Simulation summary

Task: estimate the LAK on r2SCAN geometries result for an O atom (neighbours Ga at 1.83 Å (which has 4 O), In at 2.05 Å (5 O), In at 2.14 Å (5 O); 2.46 Å from the defect) at an O vacancy holding one H (charge +1; as H on metal; the missing O was bonded to 2 In and 1 Ga; nearest metals Ga at 1.7 Å, In at 2.4 Å, In at 2.6 Å, In at 3.3 Å and In at 3.6 Å) in amorphous indium gallium zinc oxide with an atomic ratio of In:Ga:Zn = 4:1:1 (remark: such values missed their lab check; a learned potential made the glass).
Answer: quadrupole coupling C_Q of ¹⁷O 4.38 MHz and field-gradient asymmetry η 0.29

Task: estimate the rev-vdW-DF2 result for the band of the W-O stretch of O bonded to Hf and two W (one mode per cell) at the reacting site after the step HfCl4 → HfCl3* + Cl* on W(110)-(2×1)-O surface, 0.5 ML O in threefold hollows (computational cell 1.1 nm² in area) (remark: not checked against measurements; the product may have lower forms).
Answer: infrared intensity (per cell, field normal to the surface) 4.9 km/mol

Task: estimate the ωB97X-D3(BJ) result for the gas-phase ligand metathesis Cu(acac)2 + SiCl4 → Cu(acac)Cl + SiCl3OC(CH3)(CHC(CH3)(O)) (acac: acetylacetonate).
Answer: Cu-Cl distance (new bond in the first product) 2.11 Å, Cu-Cl Mayer bond order (new bond in the first product) 1.03, Hirshfeld charge on the Cu in the first product 0.61 e, Si-O distance (new bond in the second product) 1.72 Å, Si-O Mayer bond order (new bond in the second product) 1.65 and Hirshfeld charge on the Si in the second product 0.38 e

Q: What does r2SCAN on PBEsol geometries give for rhodium replacing platinum at the 60-degree (1/2)⟨110⟩ dislocation in cubic Pt (Fm-3m) (Burgers vector b = 1/2⟨110⟩, ξ = ⟨110⟩, glide on (111), linear defect density of 1 per 8.3 Å) (remark: this method missed its lab check in other metals; only the best place tried, as it's hardly bound or is repelled)?
A: The binding energy to the dislocation (positive if they attract) is 0.01 eV.

Q: What does r2SCAN+rVV10 in VASP give for a 4-atom Re cluster on monolayer MoS2 (lowest form found, unreacted with the surface) (remark: this method missed its lab check; rests on an intact structure that is metastable against reacting with the surface)?
A: The binding energy per atom against free atoms (positive if bound) is 4.22 eV.

Q: What does TASK give for interstitially incorporated H close to where the HfO2/SiO2 stack meets a strained Si0.75Ge0.25(001) layer pseudomorphic to Si (1.4 Å into the amorphous SiO2 from interface 4, the lower (001) face of Si0.75Ge0.25 against SiO2, bonded to 1 Si at charge +1, bonded to 1 Si at charge -1) (remark: one site in one model; its rebonding leaves an atom further out short of a bond; the same calculation in HSE06 missed its lab check)?
A: The transition level above valence band of Si0.75Ge0.25 (0/-1) is 0.53 eV.

Task: estimate the PBEsol result for the band of the bend of SiH bonded to Ge and two Si (2 modes per cell) beside the reacting site before the step SiH2Cl2(g) → SiH2Cl* + Cl* (at two bonded surface atoms (bare Ge and bare Ge)) on otherwise hydrogen-covered silicon (110) face (computational cell 1.3 nm² in area) (remark: not checked against measurements; rough, from few k-points).
Answer: infrared intensity (per cell, summed over both in-plane directions) 450 km/mol

Q: What does r²SCAN give for an O vacancy holding one H (charge 0; as H on metal; the missing O was bonded to 3 In and 1 Ga; nearest metals Ga at 2.1 Å, In at 2.5 Å, In at 2.7 Å, In at 3.2 Å and In at 3.2 Å) in amorphous indium-gallium oxide (1:1 In:Ga) (remark: not checked against measurements; a learned potential made the glass; this form is never the stable one in HSE06)?
A: The standard deviation of the whole ESR pattern from In, Ga and H hyperfine splittings is 717.5 mT, the standard deviation of the whole ESR pattern from In, Ga and H hyperfine splittings (without the nucleus that adds most) is 12.8 mT and the participation ratio of the spin (as a share of a cell of about 180 atoms) is 0.022.

Q: What does r2SCAN+rVV10 give for an O adatom on Os(0001) (remark: this method missed its lab check on barriers)?
A: The hopping diffusion barrier in the easiest direction is 0.819 eV.

Task: estimate the r2SCAN-D4/SMD//B3LYP-D4 result for hydrolysis of the Si–O bond in Si(OH)3-OTi(OH)3 (titanium silicate cluster model) by water in aqueous solution (associative route in pure H₂O, 3 explicit waters in addition to the reactants) (remark: this method missed its lab check; the metal has fewer neighbors than in many solids, so may react far more easily than its film; the metal may hold too few waters; forms with a further bridge, which can be much lower, were left out).
Answer: log10 of the Eyring rate per bond in s⁻¹ (25 °C, in pure water) 1.3

Q: What does r2SCAN+rVV10 give for polar orthorhombic (Pca21) Hf0.5Zr0.5O2 with Mg on 3.12% of the cation sites and W on 3.12% of the cation sites (stress-free, one quasi-random Hf15Zr15MgWO64 cell, uniform polarization reversal with oxygen crossing the cation planes, through Pbcm)?
A: The mean travel of the anions relative to the cations is 0.703 Å and the effective charge of an anion over its travel is -2.03 e.

Task: estimate the HSE06 ΔSCF on r2SCAN+rVV10 geometries result for a surface F atom (bonded to Mo of the adsorbate; 0.4 Å above the adsorbate-free surface's top heavy atom) beside reacted MoO2Cl2 (turned into Cl2FMoO2 (with F from the slab, on F and Ti)) on fluorinated (101) surface of anatase TiO2 carrying 5.2 terminal (singly bonded) and 5.2 bridging F per nm² (surface coverage 0.86 nm⁻²) (remark: its lab check passed, but had no case like this; other products may be lower).
Answer: core-level F 1s binding energy (from the vacuum level of the adsorbate-free surface, calibrated to one measured line) 691.19 eV

Task: estimate the HSE06 on r2SCAN geometries result for an In atom (bonded to 5 O; 2.42 Å from the defect) at interstitial H (charge -1; as a hydroxyl; nearest metals Zn at 2.2 Å, In at 2.3 Å, In at 2.4 Å, In at 2.6 Å and Zn at 2.7 Å) in amorphous In-Zn oxide (In:Zn = 2:1) (remark: such values missed their lab check, which had only other elements; a learned potential made the glass; it may ionize in a larger cell; metals trap two of the electrons, and in HSE06 such forms are almost never as stable as charge +1; includes a lasting rearrangement of the glass).
Answer: quadrupole coupling C_Q of ¹¹⁵In 238 MHz

Task: estimate the DD-r2SCAN result for an O-site vacancy neighboring H at an interstitial site in ordered Hf0.5Zr0.5O2 (Pc) (O site, CN = 2 Hf + 2 Zr, ⟨d⟩ = 2.19 Å, M = 1 μB (q = 0) and 0 μB (q = -1), metastable geometry for q = 0) (remark: one charge is never the lowest (negative U); one vibration describes it poorly; from an extrapolated curve; such barriers missed their lab check, and real ones can be far lower).
Answer: classical capture barrier from the configuration-coordinate curves (electron capture at charge 0) 0.01 eV

Q: What does transition-state theory on r2SCAN+rVV10 give for the reaction OH* + EtSH → SEt* + H2O (surface group's replacement) on amorphous InGaZnO4 with 6.9 OH per nm² (1.16 nm² cell) (remark: not checked against measurements; one patch of a glass that a learned potential made)?
A: The log10 of the rate constant of crossing the barrier in s⁻¹ (from the adsorbed state, 100 °C) is 10.3, the log10 of the rate constant of crossing the barrier in s⁻¹ (from the adsorbed state, 200 °C) is 10.7, the log10 of the rate constant of crossing the barrier in s⁻¹ (from the adsorbed state, 300 °C) is 11.0 and the log10 of the rate constant of crossing the barrier in s⁻¹ (from the adsorbed state, 400 °C) is 11.2.

Q: What does r²SCAN give for a Ga atom (bonded to 4 O at 1.82 to 1.87 Å) in amorphous indium gallium zinc oxide with an atomic ratio of In:Ga:Zn = 3:2:1 (defect-free, melt-quenched sample 5) (remark: such values missed their lab check; a learned potential made the glass)?
A: The quadrupole coupling C_Q of ⁷¹Ga is 12.3 MHz and the field-gradient asymmetry η is 0.86.

Task: estimate the r2SCAN+rVV10 result for brittle cleavage parallel to the (0001) crystallographic plane of trigonal SnS2 (P-3m1) (1T stacking) (remark: this method missed its lab check; leaves out plastic flow and lattice trapping).
Answer: Griffith mode-I fracture toughness 0.089 MPa m^0.5

Q: What does HSE06 on r2SCAN geometries give for an O atom (bonded to 4 In; to 3 In and 1 Ga without the defect; 2.27 Å from the defect) at an O vacancy (charge +2; the missing O was bonded to 4 In; nearest metals In at 1.8 Å, In at 2.3 Å, In at 2.5 Å, In at 2.8 Å and Ga at 3.5 Å) in amorphous In-Ga oxide (In:Ga = 2:1) (remark: such values missed their lab check; a learned potential made the glass; includes a lasting rearrangement of the glass)?
A: The quadrupole coupling C_Q of ¹⁷O is 5.38 MHz.

Q: What does HSE06 ΔSCF on r2SCAN+rVV10 geometries give for an S atom (in F2S; bonded to 2 F, and to Ge of the surface) of reacted SF4 (split into F2S (on Ge) and 2 × F (on Ge)) on bare Ge(100) in the p(2×2) buckled-dimer reconstruction (surface coverage 0.78 nm⁻²) (remark: not checked against measurements; other products may be lower; less sure, as electrons probably drifted into a level that the hole pulls down)?
A: The core-level S 2p3/2 binding-energy shift (relative to S bonded to 4 F in gaseous SF4) is -6.88 eV.

Task: estimate the binary-encounter-Bethe (BEB) theory on Hartree-Fock orbitals with an ωB97M-V threshold result for gaseous SnCl2(SMe2) (name: dichloro(dimethyl sulfide)tin) (remark: this method missed its lab check).
Answer: peak total electron-impact ionization cross section 19.4 Å²

Q: What does PBEsol on HSE06 geometries give for P incorporated on the N sublattice neighboring Be at an interstitial site in GaN (charge +1, spin 1/2, about Cs symmetry, nucleus: P with 1 Be at 2.09 Å and 4 Ga at 2.24 to 2.26 Å, part of the defect, 2.09 Å from the atom with the most spin) (remark: this charge is never the stable one; the isotropic part lacks core polarization; in a test radical the isotropic part was over 25% off the all-electron value)?
A: The isotropic ³¹P hyperfine coupling a is 73.0 MHz and the axial ³¹P hyperfine coupling b (A∥ = a + 2b) is 4.37 MHz.

Task: estimate the HSE06-D3//r2SCAN+rVV10 result for RuCp2 adsorbed on fluorinated MgO(111), with 13.1 bridging F per nm² (not dissociated, surface concentration 1.09E14 cm-2) (remark: not checked against measurements).
Answer: adsorption energy (negative if bound) -0.53 eV

Task: estimate the r2SCAN+rVV10 result for the reaction NH2(surface) + 1/2 Cl2(g) → Cl(surface) + 1/2 N2(g) + H2(g) on β-Si3N4(10-10) with 4.5 NH2 and 4.5 NH per nm², after Cl-for-NH2 exchange at 4.5 per nm² (periodic surface cell, 1.32 nm² in area) (remark: not checked against measurements).
Answer: mean reaction energy (from zero up to this coverage) -0.15 eV

Task: estimate the r²SCAN result for an O-site vacancy neighboring H at an interstitial site in monoclinic HfO2 (on O bonded to 3 Hf at 2.08 Å on average, magnetization 1 μB per cell at charge 0 and 0 μB per cell at charge -1, not the lowest-energy form at charge -1) (remark: one charge is never the lowest (negative U); from an extrapolated curve; such values missed their lab check).
Answer: relaxation energy (charge -1, from the geometry of charge 0) 0.65 eV

Task: estimate the r2SCAN+rVV10 result for the reaction Ni(THF)2* + 2 Cl* → NiCl2(THF)2(g) at the added Ni atom (originally bonded to 4 Cl) on NiCl2(10-14) with a single NiCl2 unit added (periodic surface cell, 1.44 nm² in area) (remark: not checked against measurements).
Answer: desorption energy of the etch product 2.13 eV

Q: What does HSE06 give for Sb on Se's site in free-standing monolayer PdSe2 (pentagonal) (remark: a hybrid suits the metal reservoir poorly; a lower bound, as the guest's own compounds aren't counted; not checked against measurements)?
A: The formation energy when neutral (Se-rich, with Sb from solid Sb) is 0.91 eV and the formation energy when neutral (Pd-rich, with Sb from solid Sb) is 0.26 eV.

Q: What does HSE06 give for interstitial In near the interface of amorphous Al2O3 on amorphous InGaZn4O7 (4.7 Å into the amorphous InGaZn4O7 from interface 2, bonded to 5 O at charge +3) (remark: one site in one model; shallow levels aren't counted; includes a wider rearrangement of the stack; the defect moves or rebonds away from this site)?
A: The stable charge across the gap of amorphous InGaZn4O7 is 3 e.

Task: estimate the r²SCAN result for hexagonal GaN (P63mc) with Sn substituting for 6.25% of the N atoms (2.7×10²¹ cm⁻³) (periodic charge-neutral doping, pristine r2SCAN lattice constants, SOC not included) (remark: not checked against measurements).
Answer: shift on doping of the lowest level into which the valence band edge splits (majority spin) -0.649 eV, spectral weight of the lowest level into which the valence band edge splits (majority spin) 7 %, shift on doping of the second-lowest level into which the valence band edge splits (majority spin) -0.143 eV, spectral weight of the second-lowest level into which the valence band edge splits (majority spin) 64 %, shift on doping of the third-lowest level into which the valence band edge splits (majority spin) 2.736 eV and spectral weight of the third-lowest level into which the valence band edge splits (majority spin) 14 %

Task: estimate the RPBE result for O in fcc Ag at the Σ = 11 symmetric tilt boundary, GB plane (113), rotation axis [1-10] (area per solute atom of 0.70 nm²) (remark: the same calculation in r2SCAN missed its lab check).
Answer: segregation energy from an interstitial site in bulk Ag (negative if bound) (most stable site) -0.40 eV

Task: estimate the PBE0-D3(BJ)//ωB97X-D3(BJ) result for the gas-phase protolysis TaH2(NH2)Cp2 + NH3 → TaH(NH2)2Cp2 + H2 (remark: the same calculation in ωB97M-V missed its lab check on activation energies).
Answer: activation enthalpy at 298 K (from separated reactants, singlet path) 116.1 kJ/mol

Task: estimate the r2SCAN+rVV10 result for the band of the torsion of OH bonded to Si (mixed with the motion of the slab's own bonds; the lower in wavenumber of 2 such; one mode per cell) at the reacting site after the step O-H* + SiMe3(NC4H8) → O-SiMe2(NC4H8)* + CH4 on amorphous SiO2 surface with 4.1 OH groups per nm² (computational cell 1.5 nm² in area) (remark: such values missed their lab check in r2SCAN+rVV10; one small patch, and a learned potential made the glass; the product may have lower forms; less sure, as it couples to atoms that were held).
Answer: harmonic wavenumber 799 cm-1

Task: estimate the rev-vdW-DF2 result for CH4 adsorbed on the Al/Cu-terminated (001) surface of η2-CuAl, indexed with b < c < a (remark: this method missed its lab check).
Answer: adsorption energy (negative if bound) -0.13 eV